[optB86b-vdW] two-layer H-MoTe2 slab with parallel orientation and AbA-BcB stacking order, out-of-plane pressure of 2 GPa, stacking labeled bottom to top, anions in uppercase (remark: not checked against measurements; sensitive to the choice of valence shells): vertical separation between the closest atomic planes of neighboring layers = 3.199 Å
[r2SCAN+rVV10] R-stacked bilayer of trigonal prismatic WSe2 with the top-layer anions directly above the bottom-layer metal atoms, out-of-plane pressure of 1 GPa, stacking labeled bottom to top, anions in uppercase (remark: not checked against measurements): vertical separation between the closest atomic planes of neighboring layers = 3.153 Å, out-of-plane potential difference (top minus bottom, in vacuum) = -61.7 mV, rigid-layer shear (C) mode frequency = 16.4 cm-1, rigid-layer breathing mode frequency = 29.5 cm-1, ΔEVB at K (two highest valence bands) = 71 meV, mean on-site electrostatic potential of the top layer with respect to that of the bottom layer = -59.8 mV
[r2SCAN+rVV10] a parallel bilayer of SnSe2 on ZrSe2 in AbC AbC stacking, sites lettered from the bottom, anions in capitals, strained to a common lattice (remark: not checked against measurements): vertical separation between the closest atomic planes of neighboring layers = 3.096 Å, out-of-plane potential difference (top minus bottom, in vacuum) = -11.6 mV, rigid-layer shear (C) mode frequency = 15.8 cm-1, rigid-layer breathing mode frequency = 29.1 cm-1, Δne transferred from the lower to the upper layer = 0.92 ×10¹² cm⁻²
[LDA] antiparallel bilayer HfSe2 with AbC AcB stacking, site order: bottom to top, uppercase = anion (remark: not checked against measurements): vertical separation between the closest atomic planes of neighboring layers = 2.976 Å, out-of-plane potential difference (top minus bottom, in vacuum) = 110.8 mV, rigid-layer shear (C) mode frequency = 11.8 cm-1, rigid-layer breathing mode frequency = 28.9 cm-1, mean on-site electrostatic potential of the top layer with respect to that of the bottom layer = 92.6 mV
[rev-vdW-DF2] 1L H-WSTe (S-W-Te, S side down) on 1L MoSe2 in the AbA BaB configuration, stacking notation starts at the bottom, capitals mark anions, common in-plane lattice imposed on the layers (remark: not checked against measurements; sensitive to the choice of valence shells): vertical separation between the closest atomic planes of neighboring layers = 3.100 Å
[r2SCAN+rVV10] antiparallel bilayer SnSe2 with AbC AcB stacking, out-of-plane pressure of 4 GPa, stacking labeled bottom to top, anions in uppercase (remark: not checked against measurements): vertical separation between the closest atomic planes of neighboring layers = 2.630 Å, out-of-plane potential difference (top minus bottom, in vacuum) = 50.3 mV, rigid-layer shear (C) mode frequency = 27.9 cm-1, rigid-layer breathing mode frequency = 45.4 cm-1, mean on-site electrostatic potential of the top layer with respect to that of the bottom layer = 52.9 mV, Δne transferred from the lower to the upper layer = -1.70 ×10¹² cm⁻²
[LDA] R-stacked bilayer of trigonal prismatic MoSe2 with the top-layer anions directly above the bottom-layer metal atoms, site order: bottom to top, uppercase = anion (remark: not checked against measurements): vertical separation between the closest atomic planes of neighboring layers = 3.037 Å, out-of-plane potential difference (top minus bottom, in vacuum) = -69.6 mV, rigid-layer shear (C) mode frequency = 20.1 cm-1, rigid-layer breathing mode frequency = 30.4 cm-1, ΔEVB at K (two highest valence bands) = 78 meV, mean on-site electrostatic potential of the top layer with respect to that of the bottom layer = -65.8 mV
[optB86b-vdW] van der Waals stack of two identically oriented BN monolayers in the Ab Bc arrangement, out-of-plane pressure of 8 GPa, stacking labeled bottom to top, anions in uppercase (remark: not checked against measurements; sensitive to the choice of valence shells): vertical separation between the closest atomic planes of neighboring layers = 2.889 Å
[rev-vdW-DF2] a parallel bilayer of InSe in AbbA BccB stacking, at -1% biaxial strain, sites lettered from the bottom, anions in capitals (remark: not checked against measurements; sensitive to the choice of valence shells): vertical separation between the closest atomic planes of neighboring layers = 3.030 Å
[optB86b-vdW] bilayer of MoSSe (S-Mo-Se from the bottom) in AbA BaB stacking, site order: bottom to top, uppercase = anion (remark: not checked against measurements; sensitive to the choice of valence shells): vertical separation between the closest atomic planes of neighboring layers = 3.114 Å
[optB86b-vdW] a bilayer of WSSe (Se-W-S from the bottom) on WSe2 in AbA BcB stacking, sites lettered from the bottom, anions in capitals, strained to a common lattice (remark: not checked against measurements; sensitive to the choice of valence shells): vertical separation between the closest atomic planes of neighboring layers = 3.229 Å
[rev-vdW-DF2] 1L MoSSe (Se-Mo-S, Se side down) on 1L WSe2 in the AbA BcB configuration, stacking notation starts at the bottom, capitals mark anions, common in-plane lattice imposed on the layers (remark: not checked against measurements; sensitive to the choice of valence shells): vertical separation between the closest atomic planes of neighboring layers = 3.195 Å
[optB86b-vdW] bilayer α-In2Se3 with AbBcA BaCcB stacking (tetrahedral sides facing away from each other), out-of-plane pressure of 1 GPa, stacking labeled bottom to top, anions in uppercase (remark: not checked against measurements; a layer's own planes slip at some shifts, so it may keep its form only by symmetry; sensitive to the choice of valence shells): vertical separation between the closest atomic planes of neighboring layers = 2.768 Å
[LDA] antiparallel bilayer ZrSe2 with AbC AcB stacking, biaxial strain of -2%, stacking sequence read from the bottom up, capital letters denote anions (remark: not checked against measurements; rough, as the gap is nearly or fully closed): vertical separation between the closest atomic planes of neighboring layers = 2.910 Å, out-of-plane potential difference (top minus bottom, in vacuum) = 31.5 mV, rigid-layer shear (C) mode frequency = 13.1 cm-1, rigid-layer breathing mode frequency = 35.5 cm-1, mean on-site electrostatic potential of the top layer with respect to that of the bottom layer = 2.8 mV
[LDA] R-stacked bilayer of trigonal prismatic WS2 with the top-layer anions directly above the bottom-layer metal atoms, biaxial strain of +4%, stacking sequence read from the bottom up, capital letters denote anions (remark: not checked against measurements): vertical separation between the closest atomic planes of neighboring layers = 2.871 Å, out-of-plane potential difference (top minus bottom, in vacuum) = -98.2 mV, rigid-layer shear (C) mode frequency = 20.4 cm-1, rigid-layer breathing mode frequency = 31.4 cm-1, ΔEVB at K (two highest valence bands) = 112 meV, mean on-site electrostatic potential of the top layer with respect to that of the bottom layer = -98.4 mV
[rev-vdW-DF2] AbC-AbC-stacked parallel PtS2 bilayer, site order: bottom to top, uppercase = anion (remark: not checked against measurements; sensitive to the choice of valence shells): vertical separation between the closest atomic planes of neighboring layers = 2.529 Å